Task: estimate the r²SCAN+rVV10 result for Ba₂SnGeSe₅ (Cmc2₁, #36).
Answer: plasma energy ħω_p 1.52 eV, vF,rms 3.23 ×10⁵ m/s, ρλ 75.7 ×10⁻¹⁶ Ω m², minimum unscreened plasma frequency 1.21 eV, largest principal plasma frequency 1.97 eV and ρλ product along the best axis 48.0 ×10⁻¹⁶ Ω m²

Q: What does r2SCAN meta-GGA give for NdMgSn (I4/mmm, #139)?
A: The plasma energy ħω_p is 2.85 eV, the vF,rms is 4.58 ×10⁵ m/s, the ρλ is 29.3 ×10⁻¹⁶ Ω m², the minimum unscreened plasma frequency is 2.06 eV, the largest principal plasma frequency is 3.17 eV and the ρλ product along the best axis is 24.5 ×10⁻¹⁶ Ω m².